PBEsol predicts that AlInN2 in P4/mmm has a cell length a of 3.115 Å, a lattice constant c of 4.406 Å, a ρ of 6.597 g/cm³, an average nearest-neighbour interatomic distance of 2.202 Å and a minimum interatomic distance of 2.202 Å.
PBEsol predicts that yttrium incorporated on the calcium sublattice (next to 1 Ge and 3 Si) in Sr₂Ca₂SiGe in Pmn2₁, #31 (1 of 8 replaced) has a cell length a of 4.900 Å, a unit-cell edge length b of 7.990 Å, a lattice constant c of 9.010 Å, an average nearest-neighbor distance at the 4-coordinate dopant site of 2.934 Å and a volume change per atom of -0.606 %.
PBEsol predicts that N substituting for O in Ba2MnMoO6 in Fm-3m (16.7% N) has a cell length a of 8.064 Å, an average nearest-neighbor distance at the 2-coordinate dopant site of 1.897 Å and a volume change per atom of 1.550 %.
r2SCAN predicts that nitrogen incorporated on the oxygen sublattice (site 1 of 4) in WRe₂O₉ in P4/mmm, #123 (11.1% N doping) has a cell length a of 3.756 Å.
PBEsol predicts that Ga substituting for Al (site 1 of 3) in InAlPAs in Pmm2 (1 in 6) has a cell length a of 4.073 Å, a unit-cell edge length b of 4.084 Å, a lattice constant c of 17.32 Å, an average nearest-neighbor distance at the 4-coordinate dopant site of 2.405 Å and a volume change per atom of -0.047 %.
PBE predicts that Mg₂Cd₂S₃Se in Cmmm, #65 (-1% (010) epitaxial strain, {001} in tetragonal indexing) has a cell length a of 7.623 Å, a unit-cell edge length b of 11.00 Å and a lattice constant c of 3.810 Å.
PBEsol gives Cs₂Mg₂Br₃I₃ in Pm, #6 a cell length a of 7.836 Å, a unit-cell edge length b of 6.705 Å, a lattice constant c of 7.873 Å, a ρ of 4.285 g/cm³, an average nearest-neighbour interatomic distance of 2.972 Å and a β (conventional cell) of 118.9 degrees.
PBEsol predicts that cadmium incorporated on the indium sublattice (site 1 of 2) in ordered In₀.₅Ga₀.₅P in P3m1, #156 (12.5% Cd doping) has a cell length a of 7.966 Å, a lattice constant c of 6.575 Å, an average nearest-neighbor distance at the 4-coordinate dopant site of 2.502 Å and a volume change per atom of -0.386 %.
PBE gives AsTaO4 in Pnna a cell length a of 5.517 Å, a unit-cell edge length b of 11.85 Å, a lattice constant c of 5.065 Å, a ρ of 6.418 g/cm³, an average nearest-neighbour interatomic distance of 1.868 Å and a mean interatomic distance between arsenic and its 2 nearest neighbouring atoms of 1.841 Å.
r2SCAN predicts that Al7P2As5 in R3m has a cell length a of 3.974 Å and a lattice constant c of 68.14 Å.
PBEsol gives phosphorus incorporated on the silicon sublattice (site 3 of 11) in GeSi₁₁ in Cm, #8 (1 of 33 replaced) a cell length a of 14.23 Å, a unit-cell edge length b of 3.844 Å, a lattice constant c of 9.159 Å, an average nearest-neighbor distance at the 4-coordinate dopant site of 2.337 Å and a volume change per atom of -0.641 %.
r²SCAN+rVV10 gives carbon incorporated on the nitrogen sublattice (site 1 of 2) in boron nitride in P6̄m2, #187 (12.5% C doping) a cell length a of 2.526 Å, a lattice constant c of 6.492 Å, an average nearest-neighbor distance at the 3-coordinate dopant site of 1.495 Å and a volume change per atom of 1.790 %.
PBEsol predicts that CsZrBr₃ in P6₃/mmc, #194 has a cell length a of 7.957 Å, a lattice constant c of 5.730 Å, a ρ of 4.903 g/cm³, an average nearest-neighbour interatomic distance of 2.938 Å and a minimum interatomic distance of 2.765 Å.
PBE+D3(BJ) predicts that tin incorporated on the indium sublattice in ordered In₀.₂₅Ga₀.₇₅Te in P3m1, #156 (1 of 4 replaced) has a cell length a of 4.125 Å, a lattice constant c of 16.89 Å, an average nearest-neighbor distance at the 4-coordinate dopant site of 2.834 Å and a volume change per atom of -0.001 %.
PBEsol predicts that zinc-blende gallium arsenide in F4̄3m, #216 has a cell length a of 5.690 Å, a ρ of 5.215 g/cm³, an average nearest-neighbour interatomic distance of 2.464 Å and a minimum interatomic distance of 2.464 Å. Experiment gives GaAs (F-43m) a = 5.653 Å (zincblende, table headed low temperature) and a density of 5.3 g/cm³ (cubic, single crystal).
PBEsol gives CoPtPd₄Ni₂ in R3m, #160 a cell length a of 2.676 Å, a lattice constant c of 51.33 Å, a ρ of 12.47 g/cm³, an average nearest-neighbour interatomic distance of 2.559 Å, a mean interatomic distance between cobalt and its 12 nearest neighbouring atoms of 2.628 Å and a mean interatomic distance between platinum and its 12 nearest neighbouring atoms of 2.732 Å.